Simulation summary

## rhombohedral VTe₂H [R3m], neutral H vacancy defect, 28-atom cell
TM results
net spin magnetisation per cell: 1 μB
max. atomic spin moment m_s: 0.337 μB

## monoclinic Al₁₁RuY [C2/m], substitutional Lu on the Y site, 1 in 4
optB88-vdW results
remark: doubtful: it includes the strain energy of another functional's geometry
substitution energy: 0.5 eV

## trigonal RhLiSe₂ [P-3m1], neutral interstitial Ar atom, 36-atom cell, from the pure elements
rVV10 results
defect formation energy: 4.3 eV

## tetragonal Nb₄Si₄BiSb₃ [I4mm]
DFT (PBEsol) results
density of states within about 0.4 eV of the Fermi energy: 0.236 states/eV per atom
alloy formation enthalpy from the P4/nmm parent compounds NbSiSb and NbSiBi: 6.573 meV/atom

## monoclinic GaAuAg₂F₆ [C2/m], (010)-oriented surface, 12.8 Å film
HSE06 hybrid DFT results
calculated VBM–CBM gap: 3.2 eV

## monoclinic SnSr₂BaN [P2/m], substitutional Eu on the Ba site, 1 in 6
SevenNet-0 (machine-learned potential) results
substitution energy: -0.5 eV

## tetragonal Zn₂CuRu [P4/mmm], neutral Ru vacancy defect, 32-atom cell, from the pure elements
rMS-RPBEl results
remark: doubtful: it includes the strain energy of another functional's geometry
defect formation energy: 0.7 eV

## cubic Zn₂AgLa [Fm-3m], (110)-oriented surface, 9.7 Å film
DFT (PBEsol) results
density of states within about 0.2 eV of the Fermi energy: 0.819 states/eV per atom

## orthorhombic KFr₃Br₂Cl₂ [Cmmm]
PET-MAD-S 1.6+D3(BJ) (machine-learned potential) results
mean atomic volume: 44 Å3/atom

## tetragonal Rh₃MnZr₄ [P4/mmm], substitutional Ta on the Zr site (8-fold site), 1 in 16
BEEF-vdW results
density of states within about 0.4 eV of the Fermi energy: 0.834 states/eV per atom

## MnNi3Ga [C2/c], (110) surface, 7.8 Å film
DFT (PBEsol) results
nearest-neighbor distance averaged over all atoms: 2.393 angstrom
film thickness t from the outermost nuclear positions: 6.945 angstrom
minimum distance between any two atoms: 2.251 angstrom

## Hf3CSb [Cmcm], (100) surface, 3.5 Å film
HSE06 hybrid DFT results
remark: doubtful: it includes the strain energy of another functional's geometry
surface energy: 2.0 J/m²

## TiRu2Pt2Al3 [P4mm]
r2SCAN meta-GGA results
density of states within about 0.4 eV of the Fermi energy: 0.304 states/eV per atom

## gunningite (H₂ZnSO₅), neutral S vacancy defect, 36-atom cell, from the pure elements
DFT (PBEsol) results
defect formation energy: 13.9 eV

## tetragonal In₅Rh [I4/mcm], substitutional Mg on the In site (10-fold site), 1 in 20
r2SCAN meta-GGA results
density of states within about 0.4 eV of the Fermi energy: 0.415 states/eV per atom

## UCuGe [P-6m2], (11-20) surface, 4.1 Å film
r2SCAN meta-GGA results
remark: doubtful
surface energy: 1.4 J/m²

## rhombohedral Pd₃RhAs₈ [R-3], substitutional In on the Pd site, 1 in 6
MS0 results
remark: doubtful: it includes the strain energy of another functional's geometry
substitution energy: 1.8 eV

## hexagonal Al₂SrAs₂ [P6₃/mmc], neutral As vacancy defect, 40-atom cell, from the pure elements
r2SCAN meta-GGA results
remark: doubtful: it includes the strain energy of another functional's geometry
defect formation energy: 3.8 eV

## VCo2NiSi5 [P3m1], (11-20) surface, 3.8 Å film
r2SCAN meta-GGA results
E_vac − E_F: 4.7 eV

## Bi2AsSe [R-3m], (10-10) surface, 10.6 Å film
DFT (PBEsol) results
density of states within about 0.2 eV of the Fermi energy: 0.309 states/eV per atom

## orthorhombic Ni₄SrP₂ [Cmmm], (110)-oriented surface, 14.9 Å film
r2SCAN+rVV10 results
density of states within about 0.2 eV of the Fermi energy: 0.787 states/eV per atom

## orthorhombic AlCrMgO₄ [Imma]
DFT (PBEsol) results
density of states within about 0.4 eV of the Fermi energy: 0.290 states/eV per atom
spin polarisation in the vicinity of the Fermi level: 100 %
Hill-averaged shear modulus G_H: 53.85 GPa
isotropic Young's modulus in the Voigt–Reuss–Hill (VRH) scheme: 147.2 GPa
highest zone-center phonon frequency of the computed cell: 719.6 cm-1
max. atomic spin moment m_s: 2.377 μB

## Ga5PAs3Sb [R3m], (11-20) surface, 4.0 Å film
HISS results
remark: doubtful: it includes the strain energy of another functional's geometry
surface energy: 0.5 J/m²

## Ni8CrIn7 [I4/mmm], close pair
r2SCAN meta-GGA results
closest separation of the Cr atom pair: 3.199 angstrom

## zircon-type VLuO₄ [I4₁/amd]
HSE06+BSE results
optical reflectivity at a wavelength of 589 nm: 13.66 %
refractive index n (λ = 589 nm): 2.172

## InAlS2 [C2/m], N substituting for S (2-fold site), 1 in 16
r2SCAN+SOC results
remark: doubtful: it includes the strain energy of another functional's geometry
substitution energy: 1.8 eV

## orthorhombic In₅TaTi₆ [Cmmm]
OFR2 results
remark: doubtful: it includes the strain energy of another functional's geometry
ΔE_f: -0.2 eV per atom

## tetragonal W₂La₃N₆ [I4/mmm], (101)-oriented surface, 7.8 Å film
rev-vdW-DF2 results
density of states within about 0.2 eV of the Fermi energy: 0.271 states/eV per atom

## monoclinic AlB₃P₃As [Pm], substitutional Se on the As site, 1 in 8
PET-OMAD-S (machine-learned potential) results
substitution energy: 0.2 eV

## WMoS2Te2 [Pm], neutral S-on-Te antisite (site 4 of 4), 24-atom cell, from the pure elements
DFT-LDA results
remark: doubtful: it includes the strain energy of another functional's geometry
defect formation energy: -1.7 eV

## rhombohedral TbC₃O₆H₃ [R3m], neutral O vacancy defect (3-fold site), 26-atom cell
DFT (PBEsol) results
density of states within about 0.4 eV of the Fermi energy: 0.472 states/eV per atom
spin polarisation in the vicinity of the Fermi level: -96.75 %
net spin magnetisation per cell: 12 μB
max. atomic spin moment m_s: 5.849 μB

## monoclinic ordered Zr₀.₅Ti₀.₅Se₂ [P2/m], substitutional Bi on the Se site (next to 2 Ti and 1 Zr), 1 in 16
rev-vdW-DF2 results
density of states within about 0.4 eV of the Fermi energy: 0.406 states/eV per atom